First-principles data

1. half-Heusler TiPtGe in F-43m, +2% uniaxial strain along [001], other dimensions held: PBEsol (remark: without LO-TO splitting) highest Γ-point phonon frequency 240 cm⁻¹
2. ordered MgHf0.5Ti0.5O3 in R3: PBEsol (remark: without LO-TO splitting) highest Γ-point phonon frequency 760 cm⁻¹
3. HfZrCSe in R3m: SevenNet-0 (machine-learned potential) (remark: without LO-TO splitting) highest Γ-point phonon frequency 442 cm⁻¹
4. SrTl in Pm-3m: PBEsol (remark: without LO-TO splitting) highest Γ-point phonon frequency 92 cm⁻¹
5. MoSi2-type PdTi2 in I4/mmm, +1.5% biaxial strain in the (110) plane, other dimensions held: PET-MAD-S 1.6 (machine-learned potential) (remark: without LO-TO splitting) highest Γ-point phonon frequency 302 cm⁻¹
6. Ag2BaS4V in I222: MACE-MPA-0 (machine-learned potential) (remark: without LO-TO splitting) highest Γ-point phonon frequency 349 cm⁻¹
7. GaRuSr2 in R3m, at 3 GPa: HSE06 (remark: without LO-TO splitting) highest Γ-point phonon frequency 264 cm⁻¹
8. MgMn4Se2Te3 in I-4m2: SevenNet-0 (machine-learned potential) (remark: without LO-TO splitting) highest Γ-point phonon frequency 239 cm⁻¹
9. AlCuRu in I4mm: PET-OMat-S (machine-learned potential) (remark: without LO-TO splitting) highest Γ-point phonon frequency 295 cm⁻¹
10. Al4BAs3Sb2 in Cm, on the lattice of Ga4BAs3Sb2: PET-OMat-S (machine-learned potential) (remark: without LO-TO splitting) highest Γ-point phonon frequency 558 cm⁻¹
11. BiSbSTe2 in Cm, +2% uniaxial strain along [010], other dimensions held: r²SCAN+D3(BJ) (remark: without LO-TO splitting) highest Γ-point phonon frequency 213 cm⁻¹
12. AuSb2Sn in Cmmm, at 1 GPa: r2SCAN (remark: without LO-TO splitting) highest Γ-point phonon frequency 133 cm⁻¹